CoSn-type FeSn by DFT (r2SCAN) -> shear modulus G 52 GPa, elastic modulus (E) 133 GPa
gallium titanium nitride GaTi3N2 in P63/mmc, hexagonal, C in an interstitial position by DFT (r2SCAN) -> single-atom carbon binding energy in the host -1.89 eV, ΔV_rel(C_i) 6.6 Å³, M_tot(host cell + one C atom) − M_tot(host cell) 0.00 Bohr magnetons
zirconium aluminum nitride Zr5Al3N in P63/mcm, hexagonal, B in an interstitial position by DFT (r2SCAN) -> ΔV_rel(B_i) 6.4 Å³, M_tot(host cell + one B atom) − M_tot(host cell) 0.00 Bohr magnetons
PrNb2Ir2 intermetallic in I4/mmm, tetragonal by DFT (PBEsol) -> cell volume per atom 20.6 Å³ per atom
radium fluoride RaF2 in Fm-3m, cubic by derived from r2SCAN, and from the RPA on the lowest face (on RPBE's orbitals, with r2SCAN's relaxation) -> RPA Griffith toughness 0.204 MPa √m
scandium arsenide Sc3As2 in Pnma, orthorhombic by DFT (r2SCAN) -> shear modulus G 58 GPa, elastic modulus (E) 144 GPa
zinc tungsten oxide Zn3WO6 in R3, rhombohedral by hybrid DFT (HSE06) -> calculated minimum vertical gap between the valence and conduction bands 4.15 eV
La2Zr2O7 pyrochlore by r2SCAN+rVV10 -> mass density 6.06 g/cm3, formation energy ΔEcp relative to the most competing phases -59 meV per atom, cohesive energy 7.52 eV/atom; vs expt.: density 6 g/cm³ (pyrochlore, theoretical density from XRD lattice parameter, X-ray diffraction)
silver cadmium gallium telluride AgCdGaTe3 in C222, orthorhombic by r2SCAN+rVV10 -> cell volume per atom 31.6 Å³ per atom
hafnium aluminum carbide Hf3Al4C6 in R-3m, rhombohedral by hybrid DFT (HSE06) -> calculated VBM–CBM gap 0.00 eV
silver beryllium tin selenide Ag2BeSnSe4 in I-4, tetragonal by r2SCAN+rVV10 -> cell volume per atom 24.1 Å³ per atom
V4SiSb2 in I4/mcm by DFT (r2SCAN) -> calculated VBM–CBM gap 0.00 eV